With r²SCAN, we obtain for hexagonal SmMn$_6$Sn$_6$ in P6/mmm a density of 7.63 g/cm³, an energy above competing phases of 7 meV/atom and a states at Fermi level of 0.55 per eV per atom.